antipolar o-HfO2 (010) film (Pbca, freestanding, 8 cation layers thick), pristine surface, indexed using lattice parameters 10.0, 5.2 and 5.0 Å by PBEsol on r²SCAN+rVV10 geometries (remark: not checked against measurements) -> surface energy (mean of both faces) 1.81 J/m2, energy relative to the bulk monoclinic (P21/c) phase 398.0 meV per cation, energy of the crystal that it was cut from relative to the bulk monoclinic (P21/c) phase 42.3 meV per cation, magnitude of the difference between its faces' vacuum levels 0.00 eV